Computed values

compound  symmetry  functional  remark  result
NiMo2O4  Cc  r²SCAN+U  -  maximum on-site magnetic moment 1.69 Bohr magnetons; saturation magnetization 0.00 T; energy gain of the FM state over the most stable alternative spin configuration -205 meV per magnetic atom
Ni3Sc3Y2  #57  r²SCAN  the magnetic order is undecided  maximum on-site magnetic moment 0.40 Bohr magnetons; saturation magnetization 0.07 T; spin polarization ratio at the Fermi energy (absolute value) 3 %; energy gain of the FM state over the most stable alternative spin configuration 0.0 meV per magnetic atom
CrY  #57  r²SCAN  -  maximum on-site magnetic moment 3.28 Bohr magnetons; saturation magnetization 0.03 T; spin polarization ratio at the Fermi energy (absolute value) 4 %
WRuO5  #9  r²SCAN+rVV10  -  maximum on-site magnetic moment 0.97 Bohr magnetons; saturation magnetization 0.00 T
Ni5Ca6LiN6  #10  r²SCAN  -  maximum on-site magnetic moment 0.70 Bohr magnetons; saturation magnetization 0.00 T; energy gain of the FM state over the most stable alternative spin configuration -21 meV per magnetic atom
Ti3VFe4Co4Si4  Fm-3m  r²SCAN  the magnetic order is undecided  maximum on-site magnetic moment 1.15 Bohr magnetons; saturation magnetization 0.00 T; spin polarization ratio at the Fermi energy (absolute value) 0.00 %; energy gain of the FM state over the most stable alternative spin configuration -2 meV per magnetic atom
SnCoF7  #148  r²SCAN+U+rVV10  -  maximum on-site magnetic moment 2.97 Bohr magnetons; saturation magnetization 0.00 T; energy gain of the FM state over the most stable alternative spin configuration -2 meV per magnetic atom
Zn14Co3Y2  #166  r²SCAN  -  maximum on-site magnetic moment 1.52 Bohr magnetons; saturation magnetization 0.00 T; spin polarization ratio at the Fermi energy (absolute value) 0.00 %; energy gain of the FM state over the most stable alternative spin configuration -20 meV per magnetic atom
Rh3F4  P1  r²SCAN  the magnetic order is undecided  maximum on-site magnetic moment 1.23 Bohr magnetons; saturation magnetization 0.03 T; spin polarization ratio at the Fermi energy (absolute value) 3 %; energy gain of the FM state over the most stable alternative spin configuration -4 meV per magnetic atom
Co3TiB  #127  r²SCAN  -  maximum on-site magnetic moment 2.09 Bohr magnetons; saturation magnetization 0.73 T; spin polarization ratio at the Fermi energy (absolute value) 26 %; energy gain of the FM state over the most stable alternative spin configuration 20 meV per magnetic atom
ZrCuSbO5  #160  r²SCAN+rVV10  the magnetic order is undecided  maximum on-site magnetic moment 0.23 Bohr magnetons; saturation magnetization 0.04 T; spin polarization ratio at the Fermi energy (absolute value) 16 %; energy gain of the FM state over the most stable alternative spin configuration 0.0 meV per magnetic atom
FeBaTe3  #14  r²SCAN  -  maximum on-site magnetic moment 3.18 Bohr magnetons; saturation magnetization 0.00 T; energy gain of the FM state over the most stable alternative spin configuration -85 meV per magnetic atom
CoGeMoSe6  #29  r²SCAN+rVV10  the magnetic order is undecided  maximum on-site magnetic moment 1.16 Bohr magnetons; saturation magnetization 0.06 T; spin polarization ratio at the Fermi energy (absolute value) 100 %; energy gain of the FM state over the most stable alternative spin configuration 0.0 meV per magnetic atom
CoCuB2O5  #2  r²SCAN+U  the magnetic order is undecided  maximum on-site magnetic moment 2.58 Bohr magnetons; energy gain of the FM state over the most stable alternative spin configuration -4.5 meV per magnetic atom
Na2AgCr2O8  C2/m  r²SCAN+U  -  maximum on-site magnetic moment 0.42 Bohr magnetons; saturation magnetization 0.00 T; energy gain of the FM state over the most stable alternative spin configuration -10 meV per magnetic atom
ZrTiVMnGe2  Pmc21  r²SCAN  -  maximum on-site magnetic moment 3.20 Bohr magnetons; saturation magnetization 0.11 T; spin polarization ratio at the Fermi energy (absolute value) 1 %
Au3IrOF4  C2  r²SCAN  -  maximum on-site magnetic moment 0.40 Bohr magnetons; saturation magnetization 0.00 T; spin polarization ratio at the Fermi energy (absolute value) 0.00 %; energy gain of the FM state over the most stable alternative spin configuration -19 meV per magnetic atom
NaFeSe2  P3m1  r²SCAN  -  maximum on-site magnetic moment 3.44 Bohr magnetons; saturation magnetization 0.00 T; energy gain of the FM state over the most stable alternative spin configuration -205 meV per magnetic atom
V2FeMn3F12  #35  r²SCAN+U  -  maximum on-site magnetic moment 4.26 Bohr magnetons; saturation magnetization 0.05 T; energy gain of the FM state over the most stable alternative spin configuration -14 meV per magnetic atom
CrGe2O6  #136  r²SCAN+U  the magnetic order is undecided  maximum on-site magnetic moment 1.75 Bohr magnetons; saturation magnetization 0.00 T; energy gain of the FM state over the most stable alternative spin configuration 0.0 meV per magnetic atom
SbB2CO6  P1  r²SCAN+rVV10  -  maximum on-site magnetic moment 0.13 Bohr magnetons; saturation magnetization 0.00 T; energy gain of the FM state over the most stable alternative spin configuration 53 meV per magnetic atom
In3Ni2NaO7  #166  r²SCAN+U  -  maximum on-site magnetic moment 1.46 Bohr magnetons; saturation magnetization 0.00 T; spin polarization ratio at the Fermi energy (absolute value) 0.00 %; energy gain of the FM state over the most stable alternative spin configuration -101.5 meV per magnetic atom
TaGa2Cu2Se5  #1  r²SCAN+rVV10  -  maximum on-site magnetic moment 0.06 Bohr magnetons; saturation magnetization 0.01 T; spin polarization ratio at the Fermi energy (absolute value) 1 %
Sn7GaV14Nb10H2  #47  r²SCAN  -  maximum on-site magnetic moment 1.71 Bohr magnetons